{"formula": "rock-salt GaTe", "sg": "Fm-3m", "case": "Fe substituting for Ga, 1 in 27", "xc": "HSE", "remark": "doubtful", "substitution energy E_sub [eV]": 0.69}
{"formula": "Ni3PtFe4", "sg": "R3m, no. 160", "xc": "GGA-PBEsol", "V/N [A^3/atom]": 11.7}
{"formula": "(0001)-oriented Bi2S3 surface", "sg": "R-3c, no. 167", "case": "12.4 Å film", "xc": "HSE", "electron affinity χ [eV]": 3.26}
{"formula": "Ga2Ag2S3Te", "sg": "C2, no. 5", "case": "P_S (site 1 of 2), 1 in 12", "xc": "GGA-PBEsol", "substitution energy E_sub [eV]": 1.40}
{"formula": "ZnBeSi2As4", "sg": "C2, no. 5", "xc": "HSE", "calculated energy gap [eV]": 1.71}
{"formula": "AgCaAsO4", "sg": "I-4, no. 82", "xc": "r²SCAN", "CBM effective mass [m₀]": 0.49}
{"formula": "ordered CoSe1.75S0.25", "sg": "R3, no. 146", "xc": "SCAN", "density of states within about 0.4 eV of the Fermi energy [states/eV per atom]": 0.741}
{"formula": "WTi2Hf3", "sg": "Cmmm, no. 65", "xc": "r²SCAN-L", "remark": "doubtful: the cell and its end members may not have kept one structure", "mixing enthalpy with respect to Cmmm Ti5W and Cmmm Hf5W [meV per atom]": 39.50}
{"formula": "Ti2PbSrO6", "sg": "P-1, no. 2", "lab value": "Pb0.5Sr0.5TiO3 (alloy): optical gap = 3.55 eV (film)", "xc": "r²SCAN+rVV10", "calculated widest band gap in the vicinity of the Fermi level [eV]": 2.995, "calculated electronic gap between occupied and empty levels [eV]": 2.995}
{"formula": "SnSe2", "sg": "R-3m", "case": "sheet, 5 layers", "xc": "rVV10", "cleaving energy [J/m²]": 0.36}
{"formula": "BaSr2In3", "case": "(101) film, about 8 Å thick ({310} on the underlying cubic axes), with Ga for the outermost In", "xc": "r²SCAN", "density of states within about 0.2 eV of the Fermi energy [states/eV per atom]": 0.616}
{"formula": "Zr10Si7", "sg": "P-31m, no. 162", "case": "Sn_Si (6-fold site), 1 in 21", "xc": "GGA-PBEsol", "substitution energy E_sub [eV]": 1.88}
{"formula": "SnNb6S8", "sg": "P-3, no. 147", "case": "Cl_S (4-fold site), 1 in 24", "xc": "r²SCAN", "density of states within about 0.4 eV of the Fermi energy [states/eV per atom]": 0.220}
{"formula": "(10-10)-oriented Ga3NiY3Si2 surface", "sg": "P-62m, no. 189", "case": "5.9 Å film", "xc": "LDA", "density of states within about 0.2 eV of the Fermi energy [states/eV per atom]": 0.346}
{"formula": "W2Ir2ZrHf", "sg": "Imm2, no. 44", "xc": "MS-B86bl", "remark": "doubtful: the cell and its end members may not have kept one structure", "mixing enthalpy with respect to F-43m HfZrW4 and F-43m HfZrIr4 [meV per atom]": -61.37}
{"formula": "TaSiTe", "sg": "P4/nmm, no. 129", "case": "Si_Te[0], 24-atom cell", "xc": "r²SCAN+rVV10", "density of states within about 0.4 eV of the Fermi energy [states/eV per atom]": 0.415}